Computed values

SiMe3(NEt2) adsorbed on α-cristobalite SiO2(101) with 4.9 single silanols per nm² (molecular adsorbate, areal density 0.61 nm⁻²) was studied in ωB97M-V//r2SCAN+rVV10 (remark: the same calculation in r2SCAN+rVV10 missed its lab check), where its electronic adsorption energy ΔE<sub>ads</sub>, exothermic negative equals -0.99 eV.